Computed values

Calculations on a (110) film of Co4Ni (t_film ≈ 8 Å, surface ∥ parent {210}_cubic, outermost Co → Ru) with mBEEF yield a work function of 4.26 eV.
With optB86b-vdW, we obtain for the (11-20) face of Ti (R-3m) (thickness t = 7.2 Å) (remark: doubtful: it includes the strain energy of another functional's geometry) a surface energy of 2.12 J/m². Experimentally, Ti (P63/mmc) has a mean surface energy of 1.7 J/m².
Calculations on O substituting for B in CuAl2-type Cr2B (with 25% oxygen) with DFT (LDA) yield a density of states within about 0.4 eV of the Fermi level of 0.948 states/eV per atom.
With r2SCAN+D3(BJ)-ATM, we obtain for the (110) face of Y5InSe4 (I4/m) (thickness t = 12.9 Å) a density of states within about 0.2 eV of the Fermi level of 0.358 states/eV per atom.